Simulation summary

## Sr<sub>4</sub>Bi<sub>2</sub>Sb (space group I-42d, No. 122)
DFT-r2SCAN results
unit-cell parameter a: 10.10 Å
cell parameter along the c axis: 10.15 Å

## Zr<sub>2</sub>S<sub>3</sub>Se (space group C2/m, No. 12), Te incorporated on the Se sublattice, 1 out of 6
r²SCAN+D3(BJ) results
unit-cell parameter a: 15.99 Å
lattice parameter b: 3.716 Å
cell parameter along the c axis: 12.56 Å
mean dopant–neighbour distance over the 3 closest atoms: 2.896 Å
relative change in volume per atom: 1.469 %